crystal, case, method, e²qQ/h of ⁷³Ge [MHz], integrated spin magnetization in the atom's Voronoi volume [electrons]
rutile GeO₂, "substitutional Y on the Ge site, charge 0, spin 1/2, about Cs symmetry, nucleus: Ge with 6 O at 1.79 to 1.93 Å, 1.93 Å from the atom with the most spin", r2SCAN on HSE06 geometries, 24.4, -0.007